Simulation summary

Q: What does transition-state theory on HSE06-D3(BJ)//r²SCAN+rVV10 give for (cyclopentadienyl)tris(dimethylamido)hafnium adsorbed on a full inhibitor layer of 2,2,6,6-tetramethyl-3,5-heptanedione (enol) (bound by Hthd + OH* → C11H19O2* + H2O; 1.4 per nm²) on amorphous SiO2 surface with an OH density of 4.1 nm⁻² (lateral cell area 1.45 nm², under 10 Pa of gas) (remark: not checked against measurements; one patch of a glass that a learned potential made; the reference layer relaxed to a lower form; the slab has a lower form; with estimated vibrations)?
A: The log10 of the equilibrium fractional coverage of the molecular (non-dissociated) precursor state at 250 °C, ignoring its reactions is -7.2.